Computed values

Crystal	Symmetry	Case	Method	Remark	Result
La2Cu3Zn2	Cmcm	-	DFT (r2SCAN)	-	magnetic moment per atom 0.00 μB/atom
SnMgP₂	I4̄2d	-	r²SCAN+rVV10	-	shear modulus 29 GPa; Young's modulus E 75 GPa
Sn₂ZnY	P4/nmm	-	DFT (r2SCAN)	-	heat of formation -0.48 eV per atom
Cd2OTe	I-42d	interstitial F	a hydrogen-like model (on r²SCAN's band mass)	a hydrogen-like estimate	donor depth below E_c 0.01 eV; deepest defect transition level, from the nearer of the VBM and CBM 0.01 eV
epsilon-ditungsten carbide	-	Al at infinite dilution	DFT (r2SCAN)	-	dilute heat of solution of Al 0.10 eV; enthalpy of dissolution per Al atom at saturation 0.43 eV; Al impurity relaxation volume Ω_rel -1.3 Å^3
Au₂SrSe₂	I4₁/amd	-	hybrid DFT (HSE06)	-	computed band gap 2.41 eV
Cu15Zn4In	P4/mmm	(115) surface	DFT (r2SCAN)	-	surface energy per unit area 1.32 J m⁻²
Bi₃LaTe₆	P2₁/m	-	DFT (r2SCAN)	-	shear modulus 13 GPa; Young's modulus E 33 GPa